compound, symmetry, case, method, result
TiNiCu2, No. 11, "(010) surface, d_slab = 3.8 Å", LDA, DOS within ~0.2 eV of E_F 0.696 states/eV per atom
NbCl2BrI, Immm, "S substituting for Cl, 1 in 12", DD-RSH-CAM, theoretical largest gap near E_F 2.297 eV; theoretical energy gap between occupied and unoccupied states 2.297 eV; total spin magnetic moment of the cell 1 μB; largest single-site spin moment (m_max) 0.597 μB
Cu2CoBr4, No. 121, "(101) surface, d_slab = 9.9 Å", HSE06, average nearest-neighbor distance 2.402 Å; film thickness t from the outermost nuclear positions 8.998 Å; shortest nearest-neighbor distance 2.354 Å
V2TaNb2C5, C2/m, "(110) surface, 11.6 Å film", HSE06, theoretical band gap 0.00 eV
Zr3RuLi2, No. 123, -, r²SCAN, volume per atom 18.3 Å^3/atom
Sn3Ge3Se5Te, P3m1, "neutral Sn vacancy (site 1 of 3), 36-atom cell, from the pure elements", GGA-PBEsol, formation energy 0.89 eV
L21 MnRh2Al, -, -, LDA, magnetic moment 1.01 Bohr magnetons per atom
Pt6Al3In5Si, No. 146, -, r²SCAN, mass density 11.20 g/cm^3; average nearest-neighbor distance 2.583 Å; a-axis length 7.631 Å; c-axis length 16.34 Å; mean nearest-neighbour (NN) distance of indium for a coordination number of 11 2.964 Å; mean nearest-neighbour (NN) distance of aluminum for a coordination number of 11 2.912 Å
CrPd6In, No. 47, "Al atom occupying an In lattice site, 1 of 4 replaced", r²SCAN, DOS within ~0.4 eV of E_F 0.851 states/eV per atom; total spin magnetic moment of the cell 0.001 μB; largest single-site spin moment (m_max) 3.405 μB
ZrRhAl5, No. 123, "Zn atom occupying an Al lattice site (12-fold site), 10% Zn-doped", PBEsol+DMFT, max. long-lived d moment (PM state) 0.017 μB; largest unscreened (instantaneous) d-shell local moment 1.078 μB
HfNi2Si2, No. 129, -, HSE06, theoretical band gap 0.00 eV
LaAg4Zn, No. 216, "Au atom occupying an Ag lattice site, 1 of 16 replaced", GGA-PBEsol, substitution energy E_sub -0.52 eV